First-principles data

compound; symmetry; functional; result
Ca10(AsO4)6(CO3); P1; r²SCAN; "mean Bader atomic volume of calcium 12.2 Å³; mean Bader atomic volume of carbon 2.6 Å³; mean Bader atomic volume of arsenic 7.5 Å³; mean Bader atomic volume of oxygen 15.2 Å³"
Ga3I2Br; No. 63; r²SCAN+rVV10; "mean Bader atomic volume of gallium 21.2 Å³; mean Bader atomic volume of iodine 44.1 Å³; mean Bader atomic volume of bromine 36.2 Å³"